DFT results

compound & symmetry & case & functional & result \\
\hline
In₃NiMg₃Ge₂ & P31m & neutral Ge on the Mg site (Ge_Mg), simulation box of 27 atoms & DFT-LDA & density of electronic states g(E) within roughly 0.4 eV on either side of the Fermi level 0.328 states/eV per atom \\
Ga₃In₅Se₅S₃ & P3m1 & neutral Ga vacancy (V_Ga) (site 1 of 3), simulation box of 48 atoms & r2SCAN+D3(BJ) & avg. 1NN radial relaxation around the defect (+ outward, − inward) -0.485 Å; largest atomic shift in the host crystal 1.210 Å \\